Calculated properties

We ran HSE06+D3 on Zr2Hf2Se7Te (Pm) (+1.5% uniaxial strain along [100], other dimensions held) and found that its computed bandgap is 0.5 eV.
We ran GGA-PBEsol on Cu2CdHfSe4 (I-42m) (-1% uniaxial strain along [001]) and found that its computed bandgap is 0.9 eV.
We ran DFT-LDA on Zn2Ca3As4 (C2/m) and found that its computed bandgap is 0.0 eV.
We ran HSE on Pb2CaO5 (C2/c) and found that its computed bandgap is 1.7 eV.
When Pt5Co3 (Pmm2) is calculated with optB88-vdW, the computed bandgap is 0.0 eV.
We ran GGA-PBEsol on Zr4N3O (Cmmm) and found that its computed bandgap is 0.0 eV.
We ran HSEsol on C2H6Cl2STe (P21) and found that its computed bandgap is 3.3 eV.
We ran DFT-LDA on Hf2BiKO6 (R3) and found that its computed bandgap is 3.5 eV.
When TiZnF6 (Fm-3m) (at 16 GPa) is calculated with HSE, the computed bandgap is 6.5 eV.
We ran HSE on Zr4PtSi4 (C2/m) and found that its computed bandgap is 0.0 eV.
When Ga8Se5S3 (P3m1) (at 2 GPa) is calculated with evGW0@PBEsol, the computed bandgap is 1.8 eV.
We ran HSE06+D3(BJ) on C20H12Cl2N4O4 (Cc) (remark: doubtful: the cell isn't fully relaxed) and found that its computed bandgap is 2.4 eV.
We ran GW (G0W0@r²SCAN) on K4CuAgSbBi (Cm) and found that its computed bandgap is 1.7 eV.
We ran HSE on AlNiMg2 (P63/mmc) (+1.5% uniaxial strain along [1-100], other dimensions held) and found that its computed bandgap is 0.0 eV.
We ran TPSS on Nb2MoCo (P4/mmm) and found that its computed bandgap is 0.0 eV.
When NiCo2Fe (P2/m) is calculated with AM05, the computed bandgap is 0.0 eV.